{"compound": "2H-AlN", "system": "nearest-neighbor Sc_Al–V_Al pair, charge -1, spin 1, about Cs symmetry, nucleus: Al with 4 N at 1.87 to 1.90 Å, 1.87 Å from the atom with the most spin, mean of 2 alike", "method": "r2SCAN on HSE06 geometries", "quadrupole coupling eQVzz/h of ²⁷Al [MHz]": 3.38, "net spin on the atom (in its Voronoi cell) [electrons]": -0.002}
{"compound": "short-circuited MIM structure (insulator: wurtzite Al₀.₈₆Sc₀.₁₄N(0001), electrodes: WSi₂(110))", "system": "8 cation planes thick, ordered alloy with zigzag chains of the rarer cation, tetragonal WSi2 strained to fit the film, abrupt single-domain model", "method": "r2SCAN+rVV10", "remark": "not checked against measurements; the electrode is strained by up to 7.7%; an electrode reconstructed", "out-of-plane polarization in the film's middle as a share of the bulk's [%]": 102}
{"compound": "Sr-doped polar orthorhombic Hf₀.₅Zr₀.₅O₂ (Pca2₁) with Sr on 3.12% of cation sites and charge-compensating vacancies on 1.56% of O sites", "system": "(111) film, -2% biaxial strain, Zr₁₆Hf₁₅SrO₆₃ SQS cell, homogeneous polarization switching via the tetragonal phase", "method": "r2SCAN+rVV10", "remark": "not checked against measurements; the tetragonal structure is distorted", "switching barrier [meV per formula unit]": 56.5, "energy of the reversed state relative to the start, with the dopants left in place [meV per formula unit]": 42.3, "spontaneous polarization (half the charge switched along c) [μC/cm²]": 52.2, "spontaneous polarization (normal to the film) [μC/cm²]": 31.1}
{"compound": "HCl (one molecule) on free-standing 1H-MoS₂ monolayer with a ring pore of three Mo and three S columns", "method": "r2SCAN+rVV10", "remark": "r2SCAN+rVV10 missed its lab check on the few such cases measured; the empty sheet may be in a higher spin state; one such state, which may not be the lowest", "energy relative to the free gas (dissociated and chemisorbed) [eV]": -2.40}
{"compound": "atomic H on TaSi₂(10-12), Si termination, precovered by 7.9 Si per nm²", "system": "supercell area of 1.53 nm²", "method": "rev-vdW-DF2", "net Bader charge on the adsorbate [e]": -0.54, "work function change on adsorption [eV]": -0.03, "highest harmonic wavenumber of the adsorbate [cm-1]": 1224}
{"compound": "amorphous In-Ga-O with In:Ga = 1:5", "system": "O atom (bonded to 3 Ga at 1.85 to 1.87 Å), melt-quench model no. 4, without defects", "method": "r2SCAN with semicore states", "remark": "such values missed their lab check; a learned potential made the glass", "quadrupole coupling C_Q of ¹⁷O [MHz]": 5.01}
{"compound": "Nb solute at the (11-23)[1-100] symmetrical tilt grain boundary in hcp Ru", "system": "solute swapped for a Ru atom 1.2 Å from the plane of the boundary, one per 0.83 nm² of boundary area", "method": "r2SCAN", "remark": "this method missed its lab check", "segregation energy from a substitutional site in bulk Ru (negative if bound) [eV]": -0.40}
{"compound": "amorphous Ga-Zn-O with Ga:Zn = 1:5", "system": "O atom (neighbours Ga at 1.94 Å (which has 3 O), Zn at 1.99 Å (4 O), Zn at 2.04 Å (4 O), Zn at 2.05 Å (4 O); 3.47 Å from the defect) at an O vacancy holding one H (charge -1; as H on metal; the missing O was bonded to 1 Ga and 3 Zn; nearest metals Ga at 1.6 Å, Zn at 1.7 Å, Zn at 2.1 Å, Zn at 2.2 Å and Zn at 3.0 Å)", "method": "HSE06 on r2SCAN geometries", "remark": "such values missed their lab check; a learned potential made the glass; it may ionize in a larger cell; metals trap two of the electrons, and in HSE06 such forms are almost never as stable as charge +1", "quadrupole coupling C_Q of ¹⁷O [MHz]": 1.81, "field-gradient asymmetry η": 0.18}
{"compound": "aqueous-phase scission of the tantalum–oxygen bond in TaO(OH)₂-OTaO(OH)₂ (a molecular model for Ta₂O₅) by the F⁻ ion", "system": "1 further explicit water, etchant at 1 M, pathway in which the metal is attacked first by the new group", "method": "ωB97M-V/C-PCM//B3LYP-D4", "remark": "this method missed its lab check; includes the metal's uptake of water; the metal may hold too few waters; with so few waters the separated reactants lie too high, so the etchant seems too reactive; forms with a further bridge, which can be much lower, were left out", "Gibbs energy of the reactant complex relative to the separated reactants (25 °C) [kJ/mol]": -61.9, "Gibbs energy of the intermediate relative to the separated reactants (with the bond whole and a new group other than water on the metal, 25 °C) [kJ/mol]": -136.6, "Gibbs energy of the second transition state relative to the separated reactants (Ta-O breaks, 25 °C) [kJ/mol]": -72.1, "Gibbs energy of the product complex relative to the separated reactants (25 °C) [kJ/mol]": -78.2}
{"compound": "Ga₂O₃ in the amorphous state", "system": "O atom (bonded to 3 Ga; 1.44 Å from the defect) at an O vacancy (charge 0; the missing O was bonded to 4 Ga; nearest metals Ga at 2.0 Å, Ga at 2.1 Å, Ga at 2.3 Å, Ga at 2.3 Å and Ga at 3.1 Å)", "method": "HSE06 on r2SCAN geometries", "remark": "such values missed their lab check; a learned potential made the glass", "quadrupole coupling C_Q of ¹⁷O [MHz]": 5.29}
{"compound": "adsorbed cyclo[C(CH₃)(SiCl)CHCHCHCH] → adsorbed methylcyclopentadienyl + adsorbed SiCl on HfSi(210), Si-terminated, axes b < c < a", "method": "optB88-vdW//rev-vdW-DF2", "remark": "the same calculation in rev-vdW-DF2 missed its lab check; a lower path, on which other bonds change too, may exist", "activation barrier from the adsorbed reactant [eV]": 0.62}
{"compound": "bare (110) face of In₀.₅Ga₀.₅As", "system": "Cl atom (bonded to Cl) of intact adsorbed Cl2, surface coverage 0.69 nm⁻²", "method": "r2SCAN ΔSCF on r2SCAN+rVV10 geometries", "remark": "its lab check passed, but had no case like this; the alloy is an ordered stand-in; at best metastable, as a reacted form is lower; less sure, as electrons probably drifted into a level that the hole pulls down", "core-level Cl 2p3/2 binding energy (from the vacuum level of the adsorbate-free surface, calibrated to one measured line) [eV]": 201.31}
{"compound": "sphalerite-type CdTe", "system": "nearest-neighbor V_Cd–V_Cd pair, most stable configuration of each charge state", "method": "HSE06", "remark": "not checked against measurements", "lowest principal value of the elastic dipole (positive if it expands the crystal) (charge -2, Fermi level at the valence band top) [eV]": -11.5, "middle principal value of the elastic dipole (positive if it expands the crystal) (charge -2, Fermi level at the valence band top) [eV]": -7.7, "highest principal value of the elastic dipole (positive if it expands the crystal) (charge -2, Fermi level at the valence band top) [eV]": -6.5}
{"compound": "amorphous HfO2 on amorphous In3GaZn2O8", "system": "Zn atom (bonded to 3 O at 1.97 to 2.15 Å and 1 Ga at 2.48 Å; 1.6 Å from the defect's centre; 1.3 Å into the amorphous In3GaZn2O8 from the interface) at an O vacancy (charge 0; 0.5 Å into the amorphous In3GaZn2O8 from the interface) in a stack", "method": "r2SCAN ΔSCF on HSE06 geometries", "remark": "atoms' shifts narrowly missed their lab check; one small model of the interface", "core-level Zn 2p binding-energy shift (relative to the mean line inside the amorphous In3GaZn2O8 without the defect) [eV]": 0.02}
{"compound": "(101)-oriented alpha-cristobalite SiO₂ with 4.9 Q3 Si-OH surface sites per nm²", "system": "band of the O-H stretch of hydrogen-bonded OH bonded to Si (the higher in wavenumber of 2 such; one mode per cell) at the reacting site after the step Hf-O-H* + ZnEt2 → Hf-O-ZnEt* + C2H6 (earlier: HfCl4 binds at O-H and loses Cl as HCl, then H2O replaces the grafted group's Cl with OH, releasing HCl (three times)), 1.6 nm² surface cell", "method": "r2SCAN+rVV10", "remark": "the product may have lower forms", "mean length of the stretching bonds [Å]": 0.977, "Cartesian force constant between the bond's two atoms (along the bond) [eV/Å²]": 42.7, "hydrogen-bond length from H to O [Å]": 1.93}
{"compound": "CHC(O)CC(O)O(ads) → CC(O)CC(O)O(ads) + H(ads) on the Ir(100) surface", "method": "rev-vdW-DF2", "remark": "not checked against measurements", "reaction energy (each species adsorbed separately) [eV]": 0.24}